Q: What does r2SCAN+SOC give for a neutral Ca vacancy (V_Ca) in AlLaCa2N [P4/mmm] (30-site supercell, all Δμ = 0 relative to the elemental phases)?
A: The formation energy is 2.45 eV.

Q: What does PBEsol give for a neutral Ti-on-Sc antisite (site 3 of 3) in Sc5Ti3N8 [R-3m] (32-atom cell, from the pure elements)?
A: The formation energy is 0.55 eV.

Q: What does r2SCAN+D3(BJ) give for a neutral Ti vacancy (V_Ti) in GaTi3 [Pm-3n] (Ti-rich environment, 32 atoms per supercell)?
A: The formation energy is 2.15 eV.

Q: What does r2SCAN+SOC give for neutral antisite Pd on the Pt sublattice (Pd_Pt) in Pd7Pt2 [P-62m] (Pd-rich environment, 27 atoms per supercell) (remark: doubtful: it includes the strain energy of another functional's geometry)?
A: The formation energy is 0.25 eV.

Task: estimate the r2SCAN result for neutral antisite Sn on the Si sublattice (Sn_Si) (site 1 of 3) in ordered Sn0.4375Ge0.375Si0.1875 [Pm] (32-site supercell, all Δμ = 0 relative to the elemental phases).
Answer: formation energy -0.14 eV

Q: What does HSE06 give for neutral antisite Ge on the Se sublattice (Ge_Se) in ordered GeS0.4Se0.2Te0.4 [P1] (50-site supercell, all Δμ = 0 relative to the elemental phases) (remark: doubtful: it includes the strain energy of another functional's geometry)?
A: The formation energy is 1.65 eV.

Task: estimate the PBEsol result for a neutral Ag self-interstitial (Ag_i) in Cu2Ag7 [C2/m] (Cu-rich environment, 36 atoms per supercell).
Answer: formation energy 1.98 eV

Q: What does PBEsol give for a neutral Ag vacancy (V_Ag) in AgRb2Cl7 [C2/m] (40-site supercell, all Δμ = 0 relative to the elemental phases)?
A: The formation energy is 2.03 eV.

Q: What does optB88-vdW give for a neutral Sc vacancy (site 2 of 2) in Sc2GaAl2N5 [R3m] (40-atom cell, from the pure elements) (remark: doubtful: it includes the strain energy of another functional's geometry)?
A: The formation energy is 8.42 eV.

Task: estimate the PBEsol result for a neutral Cd vacancy (V_Cd) (site 8 of 8) in ordered CdS0.125Se0.875 [P3m1] (48-site supercell, all Δμ = 0 relative to the elemental phases).
Answer: formation energy 3.75 eV

Q: What does PBEsol give for the neutral H interstitial (H_i) in Sc2YS3 [P-3m1] (24-site supercell, all Δμ = 0 relative to the elemental phases)?
A: The formation energy is 0.35 eV.

Task: estimate the optPBE-vdW result for a neutral Fe vacancy (V_Fe) in FeRuTe4 [P2/m] (24-site supercell, all Δμ = 0 relative to the elemental phases).
Answer: formation energy 1.23 eV

Task: estimate the PET-OMat-S (machine-learned potential) result for the neutral B interstitial (B_i) in BaGe6 [P21/m] (Ba-rich environment, 28 atoms per supercell).
Answer: formation energy 1.83 eV

Q: What does PBEsol give for a neutral Zr vacancy (V_Zr) (15-fold site) in InZr3C [C2/m] (30-site supercell, all Δμ = 0 relative to the elemental phases)?
A: The formation energy is 4.52 eV.

Q: What does SOGGA11 give for a neutral Zn vacancy (V_Zn) (site 1 of 2) in SnZn2As3 [Cc] (36-site supercell, all Δμ = 0 relative to the elemental phases) (remark: doubtful: it includes the strain energy of another functional's geometry)?
A: The formation energy is 0.64 eV.

Q: What does PBEsol give for a neutral O vacancy (3-fold site) in Ba2BiNbO6 [R3] (30-atom cell, from the pure elements)?
A: The formation energy is 3.68 eV.

Task: estimate the OFR2 result for neutral antisite Se on the Te sublattice (Se_Te) (site 1 of 4) in ordered Hf0.5Zr0.5SeTe [Pm] (24-site supercell, all Δμ = 0 relative to the elemental phases) (remark: doubtful: it includes the strain energy of another functional's geometry).
Answer: formation energy -0.70 eV

Q: What does OFR2 give for a neutral Ba vacancy (V_Ba) (8-fold site) in GaBa3O5 [I4/mcm] (36-site supercell, all Δμ = 0 relative to the elemental phases) (remark: doubtful: it includes the strain energy of another functional's geometry)?
A: The formation energy is 8.64 eV.

Task: estimate the PBEsol result for a neutral Mn vacancy in MnCu4ZnAl2 [P4/mmm] (32-atom cell, from the pure elements).
Answer: formation energy 0.86 eV

Q: What does PBEsol give for a neutral Al vacancy (V_Al) (site 1 of 2) in AlInO3 [R3] (40-site supercell, all Δμ = 0 relative to the elemental phases)?
A: The formation energy is 12.29 eV.

Task: estimate the SevenNet-0 (machine-learned potential) result for a neutral S vacancy (V_S) in CuZr2S4 [I41/amd] (28-site supercell, all Δμ = 0 relative to the elemental phases).
Answer: formation energy 3.67 eV

Task: estimate the r2SCAN result for neutral antisite Zr on the Zn sublattice (Zr_Zn) in Zn2PdZr3 [P4/mmm] (24-site supercell, all Δμ = 0 relative to the elemental phases).
Answer: formation energy 1.02 eV

Task: estimate the rVV10 result for a neutral Bi vacancy (site 1 of 2) in BaBi4O6Cl2 [I4/mmm] (26-atom cell, from the pure elements).
Answer: formation energy 4.61 eV

Q: What does PBEsol give for a neutral In self-interstitial (In_i) in In2PtHf6 [P-62m] (27-site supercell, all Δμ = 0 relative to the elemental phases)?
A: The formation energy is 3.51 eV.